Simulation summary

crystal & symmetry & system & method & mean initial-state E$_B$(O 1s) [eV] & site-to-site spread (max − min) of O 1s binding energies in the initial-state approximation [eV] \\
\hline
2H-BaNiO3 & P63/mmc & element: O & r²SCAN, initial state alone & 527.48 & 0.00 \\